ZrTi<sub>2</sub>C<sub>3</sub> (I4/mmm, #139), N substituting for C (next to 2 Ti and 4 Zr), 1 in 15 by DFT (PBEsol) → substitution energy E<sub>sub</sub> -2.55 eV
Ca<sub>3</sub>Cu<sub>2</sub>Zn<sub>2</sub>Sb<sub>4</sub> (P-3m1, #164), Ga substituting for Zn, 1 in 6 by hybrid DFT (HSE06) → substitution energy E<sub>sub</sub> 0.85 eV
HfFe<sub>4</sub>Pt (F-43m, #216), vanadium substituting for Hf, 1 in 4 by DFT (r2SCAN) (remark: doubtful) → substitution energy E<sub>sub</sub> 0.92 eV
Ti2CSb (R-3m), B substituting for C, 1 in 7 by PET-OMAD-S (machine-learned potential) → substitution energy E<sub>sub</sub> 0.89 eV
triclinic CuWO<sub>4</sub>, Y substituting for W, 1 in 4 by DFT (r2SCAN) (remark: not the ground state) → substitution energy E<sub>sub</sub> 1.64 eV
La<sub>3</sub>Rh<sub>9</sub>P<sub>2</sub> (P-3m1, #164), S substituting for P, 1 in 4 by DFT (PBEsol) → substitution energy E<sub>sub</sub> 0.79 eV
Mn<sub>3</sub>Fe<sub>4</sub> (R3, #146), Ru substituting for Fe (site 2 of 2), 1 in 20 by r2SCAN+rVV10 (remark: doubtful: the cells may differ in a second way, such as a distortion that only some of them made, so their differences needn't come from the stated change) → substitution energy E<sub>sub</sub> -2.82 eV
La<sub>2</sub>Zr<sub>2</sub>O<sub>7</sub> pyrochlore, Ge substituting for O (next to 4 La), 1 in 28 by hybrid DFT (HSE06) → substitution energy E<sub>sub</sub> 11.47 eV
rock-salt NbC (Fm-3m, #225), Ag substituting for Nb, 1 in 16 by DFT (PBEsol) → substitution energy E<sub>sub</sub> 6.42 eV
ordered Ba<sub>0.5</sub>Sr<sub>0.5</sub>Te (R3m, #160), Sb substituting for Te (site 2 of 2), 1 in 14 by MACE-MPA-0 (machine-learned potential) → substitution energy E<sub>sub</sub> 1.98 eV
β1-Ni<sub>3</sub>Si, Li substituting for Ni, 1 in 24 by DFT (r2SCAN) → substitution energy E<sub>sub</sub> 0.33 eV
CoAsS (P2<sub>1</sub>3, #198), Se substituting for As, 1 in 8 by PET-MAD-S 1.6+D3(BJ) (machine-learned potential) → substitution energy E<sub>sub</sub> 0.30 eV
Sc<sub>2</sub>SbBi (Pbcm, #57), Se substituting for Bi, 1 in 8 by optPBE-vdW (remark: doubtful: it includes the strain energy of another functional's geometry) → substitution energy E<sub>sub</sub> -1.70 eV
BaPd2P (I41/amd), Ag substituting for Pd, 1 in 16 by DFT (r2SCAN) → substitution energy E<sub>sub</sub> 0.79 eV
Ba<sub>5</sub>V<sub>5</sub>O<sub>14</sub> (P-3m1, #164), C substituting for O (2-fold site), 1 in 14 by TM (remark: doubtful: it includes the strain energy of another functional's geometry) → substitution energy E<sub>sub</sub> 6.06 eV
Ga<sub>6</sub>P<sub>5</sub>As (P31m, #157), S substituting for P (site 2 of 2), 1 in 15 by r2SCAN+D3(BJ)-ATM (remark: doubtful) → substitution energy E<sub>sub</sub> 0.52 eV
BaPd3Ge (Imma), Ga substituting for Ge, 1 in 6 by rev-vdW-DF2 (remark: doubtful: it includes the strain energy of another functional's geometry) → substitution energy E<sub>sub</sub> -0.22 eV
Ni<sub>2</sub>GaSi (P4/mmm, #123), Co substituting for Ni, 1 in 16 by DFT (r2SCAN) → substitution energy E<sub>sub</sub> 0.16 eV
Mo2SSeTe2 (P1), I substituting for Se, 1 in 6 by rVV10 → substitution energy E<sub>sub</sub> 1.29 eV
ordered Mg<sub>0.5</sub>Hg<sub>0.5</sub>Te (I-42d, #122), As substituting for Te, 1 in 20 by DFT (PBEsol) → substitution energy E<sub>sub</sub> 1.39 eV
TiRh3 (Pm-3m), Cu substituting for Ti, 1 in 8 by PET-OMat-S (machine-learned potential) → substitution energy E<sub>sub</sub> 3.10 eV
thortveitite-type In<sub>2</sub>Ge<sub>2</sub>O<sub>7</sub>, Cr substituting for Ge, 1 in 8 by DFT (PBEsol) → substitution energy E<sub>sub</sub> -0.27 eV
Ca<sub>2</sub>PtO<sub>4</sub> (Pbam, #55), F substituting for O (next to 2 Pt), 1 in 16 by DFT (LDA) (remark: doubtful: it includes the strain energy of another functional's geometry) → substitution energy E<sub>sub</sub> -0.01 eV
SrCuZn3 (C2/c), Ba substituting for Sr, 1 in 6 by r2SCAN+SOC (remark: doubtful: it includes the strain energy of another functional's geometry) → substitution energy E<sub>sub</sub> 0.31 eV